We ran PBE0-D3(BJ)//ωB97X-D3(BJ) on the gas-phase protolysis MoHCp(CO)3 + CH3OH → Mo(CH3O)Cp(CO)3 + H2 (remark: the same calculation in ωB97M-V missed its lab check on transition metals' reaction enthalpies) and found that its reaction enthalpy at 298 K is 74.1 kJ/mol.
We ran r2SCAN-D4//ωB97X-D3(BJ) on the gas-phase protolysis SiFI3 + HI → SiI4 + HF and found that its reaction enthalpy at 298 K is 65.0 kJ/mol.
We ran ωB97M-V//ωB97X-D3(BJ) on the homogeneous gas reaction YCl₃ + SiCl₂ → Y(SiCl₃)Cl₂ (bond insertion) (remark: this method missed its lab check on transition metals' reaction enthalpies; a species has a lower isomer; the bond is only partly broken in the product) and found that its reaction enthalpy at 298 K is -76.5 kJ/mol, its Gibbs energy of reaction at 100 °C and 1 bar is -15.6 kJ/mol, its Gibbs energy of reaction at 200 °C and 1 bar is 1.5 kJ/mol, its Gibbs energy of reaction at 300 °C and 1 bar is 18.5 kJ/mol and its Gibbs energy of reaction at 400 °C and 1 bar is 35.5 kJ/mol.
We ran CCSD(T)//ωB97X-D3(BJ) on Pt(CH₃)F(CO)₂ + HF → PtF₂(CO)₂ + CH₄ (gas-phase protonolysis) (remark: the same calculation in ωB97M-V missed its lab check on transition metals' reaction enthalpies) and found that its reaction enthalpy at 298 K is 10.4 kJ/mol.
When MoClF₅ + HCl → MoCl₂F₄ + HF (gas-phase protonolysis) is calculated with PBE0-D3(BJ)//ωB97X-D3(BJ) (remark: the same calculation in ωB97M-V missed its lab check on transition metals' reaction enthalpies), the reaction enthalpy at 298 K is 21.4 kJ/mol.
We ran PBE0-D3(BJ)//ωB97X-D3(BJ) on the gas-phase ligand exchange SnH3Cl + SiH4 → SnH4 + SiH3Cl (remark: not checked against measurements) and found that its reaction enthalpy at 298 K is -3.0 kJ/mol.
We ran ωB97M-V//ωB97X-D3(BJ) on the gas-phase protolysis Pt(MeCp)(CH3)3 + PH₃ → Pt(CH₃)₃(PH₂) + MeCpH (MeCpH: 1-methylcyclopentadiene) (remark: this method missed its lab check on transition metals' reaction enthalpies; a species has a lower, rearranged form) and found that its reaction enthalpy at 298 K is 124.5 kJ/mol, its Gibbs energy of reaction at 100 °C and 1 bar is 107.8 kJ/mol, its Gibbs energy of reaction at 200 °C and 1 bar is 102.7 kJ/mol, its Gibbs energy of reaction at 300 °C and 1 bar is 97.6 kJ/mol and its Gibbs energy of reaction at 400 °C and 1 bar is 92.4 kJ/mol.
We ran PW6B95-D3(BJ)//ωB97X-D3(BJ) on gas-phase abstraction from GeCl₂ by GeH₃ to form GeCl and GeH₃Cl and found that its reaction enthalpy at 298 K is 0.9 kJ/mol.